* Sr3Bi2O [Pbam]: HSE06 hybrid DFT (remark: without spin-orbit coupling) calculated VBM–CBM gap 0.10 eV
* CuMg2AlSe4 [I-4]: r2SCAN+rVV10 calculated VBM–CBM gap 1.98 eV
* half-Heusler TiPdSn [F-43m]: HSE06 hybrid DFT calculated VBM–CBM gap 0.73 eV
* VOF2 [I4cm]: PBE0 calculated VBM–CBM gap 4.78 eV
* EuCd2I6 [P-31m]: HSE06 hybrid DFT calculated VBM–CBM gap 2.33 eV
* zinc-blende GaP: G0W0 with spin-orbit coupling calculated VBM–CBM gap 2.39 eV [measured: band gap 2.24 eV (p-type)]
* ordered Mg0.5Cd0.5Se [Pna21]: HSE06 hybrid DFT calculated VBM–CBM gap 2.58 eV
* Tb5AgTl4 [P4/mmm]: r2SCAN meta-GGA (remark: 4f levels left out) calculated VBM–CBM gap 0.00 eV